Computed values

| Crystal | System | Functional | Remark | C_Q(¹⁷O) [MHz] |
|---|---|---|---|---|
| amorphous InGaZnO4 | O atom (bonded to 2 In, 1 Ga and 1 Zn; 3.17 Å from the defect) at an O vacancy holding one H (charge -1; as H on metal; the missing O was bonded to 2 In and 1 Zn; nearest metals In at 2.0 Å, In at 2.1 Å, Zn at 2.4 Å, Ga at 2.8 Å and Ga at 2.9 Å) | LAK on r2SCAN geometries | such values missed their lab check; a learned potential made the glass; metals trap two of the electrons, and in HSE06 such forms are almost never as stable as charge +1 | -2.64 |